## dehydrated amorphous SiO2 surface exposing strained silicon atoms and bearing 1.4 free OH groups per square nanometer, Cl atom (bonded to Si of the surface) of reacted Si2Cl6 (split into Cl5Si2 (on O) and Cl (on Si)), adsorbate coverage of 0.69 per nm²
r2SCAN ΔSCF on r2SCAN+rVV10 geometries results
remark: its lab check passed, but had no case like this; one small patch, and a learned potential made the glass; the surface is metastable, as it has a lower form; other products may be lower
binding energy E_b of the chlorine 2p3/2 level with respect to the vacuum level of the surface without adsorbates (calibrated to one measured line): 205.92 eV

## conversion of Al(CH3CH(CH2)CH3)Cl(ad) to AlCl(ad) + CH3CH(CH2)CH3(ad) on the mixed Al/Co termination of CoAl(110)
r2SCAN+rVV10//rev-vdW-DF2 results
remark: the same calculation in rev-vdW-DF2 missed its lab check; the slab's lower magnetic state isn't used
E_a from the adsorbed reactant: 0.42 eV

## N_O defect in amorphous InGaZnO4, O site, originally CN = 3 with r(O–Ga) = 1.83, 1.85 Å and r(O–Zn) = 1.96 Å, E_C − E_F = 0, w.r.t. ½N2 and ½O2
DD-PBE0 results
remark: a learned potential made the glass; not checked against measurements, and a related check on crystals missed; a single hole may be bound too weakly; one site in one model
defect formation energy, q = 0: 4.57 eV

## gaseous WHCp2
ωB97X-D3(BJ) results
dipole moment μ: 1.03 D

## loss of one H atom from adsorbed CH3C(C)CHC(CH3)CHO to the Ru(10-11) surface, leaving CH3C(C)CC(CH3)CHO* and H*
RPBE//rev-vdW-DF2 results
remark: not checked against measurements
reaction energy relative to isolated adsorbed species, without coadsorbate interactions: -0.22 eV

## 3C-SiC (space group F-43m), interstitial P, charge +5, no free-carrier scattering, 1e20 defects/cm³, 300 K, relaxation-time approximation
PBEsol (partly with r2SCAN force constants) + T-matrix and Boltzmann transport results
remark: the same calculation in r2SCAN missed its lab check on dopants that give free carriers; the defect's scattering is probably a little low; may not be converged in the phonon mesh
phonon frequency at 50% cumulative lattice thermal conductivity: 1.8 THz
phonon mean free path at 50% cumulative thermal conductivity: 2400 nm

## second intermediate in the aqueous cleavage of the Si-N bond of SiF3-NHSiH3 (a cluster model of silicon nitride) by HF with H3O⁺, 3 further explicit waters, etchant at 1 mol/L, its parts already together, associative path; at this point: adduct
ωB97M-V/SMD//B3LYP-D4 results
Si–N(leaving group) Wiberg bond index: 0.48
IAO charge on the central Si atom: 2.07 e
IAO charge on the leaving N: -0.96 e

## GeHFCl + H channel of gas-phase GeH2FCl dissociation
CCSD(T)//ωB97X-D3(BJ) results
remark: not checked against measurements
bond dissociation energy at 0 K: 3.55 eV

## bare Si(100), with buckled dimers (p(2×2)), Br atom (bonded to Si of the surface) of reacted HBr (split into Br (on Si) and H (on Si)), coverage 0.85 per nm²
HSE06 ΔSCF on r2SCAN+rVV10 geometries results
remark: its lab check passed, but had no case like this; other products may be lower
binding energy E_b of the bromine 3d5/2 level with respect to the vacuum level of the surface without adsorbates (calibrated to one measured line): 74.13 eV

## dissociation of adsorbed AlH(CH3)Cl into adsorbed AlHCl and CH3 on the Al-terminated RuAl(100) surface
RPBE//rev-vdW-DF2 results
E_a from the adsorbed reactant: 1.17 eV
energy of the activated complex relative to the reactant in the gas phase: -0.44 eV

## Re on Mo's site in free-standing monolayer 2H-MoS2
r2SCAN+rVV10 results
remark: depends on the cell's size; such values missed their lab check
(1+/0) charge transition level above the VBM: 1.24 eV
donor ionization energy (1+/0): 0.53 eV
CTL (+1/0) w.r.t. vacuum: -4.92 eV

## cobalt silicide CoSi2 (space group Fm-3m), substitutional Al impurity at the Si site (Al_{Si})
optB86b-vdW on r2SCAN geometries results
remark: not checked against measurements
solution energy of Al relative to bulk Al and bulk Si: 0.10 eV

## corundum (Al2O3), N–N defect pair (N_{O}–N_{O}), charge +1, spin 1/2, about C1 symmetry, nucleus: N with 1 N at 1.42 Å and 3 Al at 1.86 to 2.01 Å, part of the defect, 1.42 Å from the atom with the most spin
PBEsol on HSE06 geometries results
isotropic ¹⁴N hfcc: 2.08 MHz
¹⁴N anisotropic hyperfine constant b (A∥ = a + 2b): 13.9 MHz
atomic spin population (Voronoi partitioning): 0.259 electrons

## Hf0.5Zr0.5O2:Mg (Pca2₁, 3.12% cation-site substitution, 1.56% of O sites vacant for charge balance), film orientation (001), biaxial strain 0%, alloy model: one Zr16Hf15MgO63 SQS, domain state: single, tensor axes: 1 = long axis, 3 = P direction from the fluorite reference
r2SCAN+rVV10 results
remark: not checked against measurements
e33: -1.34 C/m²
e31: -1.40 C/m²
e32: -1.58 C/m²
e15: -0.22 C/m²
e24: 0.67 C/m²

## bare Ru(0001) versus 4H-SiC(0001), with one OH on each top Si atom, initial uptake of bis(ethylcyclopentadienyl)ruthenium after the inhibitor aniline (100 Pa; a full layer wherever it stays), precursor partial pressure 10 Pa
transition-state theory on optB88-vdW//r2SCAN+rVV10 (no better than guessing on published processes) results
remark: r2SCAN+rVV10 missed its lab check on sticking probabilities; first steps on ideal surfaces, not a film's selectivity; this approach missed its lab check on selectivity; uptake on Ru(0001) may be too high; uptake on hydroxylated SiC may be too high
log10(rate on Ru(0001) / rate on hydroxylated SiC) at 150 °C: 26.8
log10(rate on Ru(0001) / rate on hydroxylated SiC) at 250 °C: 22.9
log10(rate on Ru(0001) / rate on hydroxylated SiC) at 350 °C: 20.1

## baddeleyite-type HfO2, N–vacancy defect pair (N_{O}–V_{O}), charge -1, on the O site with 4 Hf at 2.14 to 2.25 Å, atom: Hf with 5 O at 2.06 to 2.23 Å and 1 N at 2.14 Å, 2.1 Å from the defect
r2SCAN ΔSCF results
remark: such values missed their lab check, which had only other elements; the frozen core may make Hf's shifts 10 to 20% too large
E_B(Hf 4f) − E_B(Hf 4f, perfect crystal): -1.15 eV
initial-state contribution to the Hf 4f core-level shift relative to the perfect crystal: -0.69 eV
ΔE_B(Hf 4f) due to final-state effects (vs. the pristine host): -0.46 eV

## gaseous Zr(MeCp)Me(OMe), name: methoxo(methyl)(methylcyclopentadienyl)zirconium
ωB97M-V//ωB97X-D3(BJ) results
Zr 4d contribution to the orbital from which the electron is removed in vertical ionisation: 71 %
Zr 5s contribution to the orbital from which the electron is removed in vertical ionisation: 19 %
C 2p contribution to the orbital from which the electron is removed in vertical ionisation: 6 %
root-mean-square radius of the orbital emptied on vertical ionisation: 1.7 Å

## gaseous MoF5(NHMe), name: pentafluoro(methylamido)molybdenum
B2GP-PLYP-D3(BJ)//ωB97X-D3(BJ) results
remark: not checked against measurements; the ion is at best metastable
adiabatic IE: 9.84 eV

## isolated neutral S–Cl diatomic system, lowest-energy electronic state found
scalar-relativistic r2SCAN results
ε_HOMO(R = 1 Å): -2.98 eV
ε_HOMO(R = 1.1 Å): -3.22 eV
ε_HOMO(R = 1.2 Å): -3.52 eV
ε_HOMO(R = 1.3 Å): -3.87 eV
ε_HOMO(R = 1.4 Å): -4.22 eV
ε_HOMO(R = 1.5 Å): -4.58 eV

## GaAs (space group F-43m), Ga vacancy at the Ga core of the 90° Shockley partial, Burgers vector 1/6⟨112⟩, line along ⟨110⟩, glide plane (111), core structure: glide set, with the double-period reconstruction, one defect per 16.0 Å of line
DFT (r2SCAN) results
remark: not checked against measurements; includes the potential of a charged line, which depends on the cell
(+1/-1) transition level above the bulk valence band maximum for the defect at the dislocation core: 0.69 eV

## antipolar Pbca-Hf0.5Zr0.5O2 with 18.8% of the host cations replaced by antimony and 4.69% of the oxygen sites left vacant to compensate, zero stress, one Hf13Zr13Sb6O61 special quasirandom structure (SQS)
HSE06 on r2SCAN+rVV10 geometries results
remark: not checked against measurements; the antipolar phase is strongly distorted
computed band-gap energy (counting any defect levels): 2.95 eV

## Cl on S's site with added H near the interface of amorphous HfO2 on monolayer MoS2, interface 1, 1.3 Å deep in the monolayer MoS2
r2SCAN+rVV10 results
remark: one site in one model; not checked against measurements
passivation reaction energy (negative if exothermic) exchanging atoms with H2 molecules (Fermi level at mid-gap of monolayer MoS2): -1.16 eV

## amorphous InGaZnO_x (In/Ga/Zn molar ratio 1/4/1), O atom (bonded to 3 Ga at 1.83 to 2.15 Å), quenched structure 2, no defects
LAK on r2SCAN geometries results
remark: such values missed their lab check; a learned potential made the glass
oxygen-17 quadrupolar coupling C_Q: 4.29 MHz

## gas-phase reaction Si(NMe2)3(StBu) → Si(NMe2)3 + StBu
r2SCAN-D4//PBE0-D3(BJ) results
remark: not checked against measurements
BDE_298: 353.0 kJ mol⁻¹